1. Si₃CGe₂ (I4̄m2): DFT-PBEsol volume 17.6 Å3/atom